Calculated properties

| Compound | Space group | Functional | Absorption cross section per unit volume of a small sphere in water from 400 to 700 nm [μm²/μm³] | Absorption cross section per unit volume of a small sphere in water from 700 to 1350 nm [μm²/μm³] |
|---|---|---|---|---|
| HfPd₃Al₂ | P-3m1 | DFT (r2SCAN) | 22 | 6.8 |
| AuSn3P2 | I4/mmm | DFT (r2SCAN) | 8.5 | 2.8 |
| TaNbNiPt | P4mm | DFT (r2SCAN) | 9.8 | 4.2 |
| Y₄Pt₂Ag | R-3m | DFT (r2SCAN) | 33 | 6.9 |
| Sc₃Te₂Se | C2/m | DFT (r2SCAN) | 19 | 12 |
| Pd₃TiSe₄ | P-43m | r2SCAN+rVV10 | 23 | 10 |
| PdCu₅Si₂ | Immm | DFT (r2SCAN) | 19 | 4.8 |
| PdS | P4₂/mmc | DFT (r2SCAN) | 11 | 1.1 |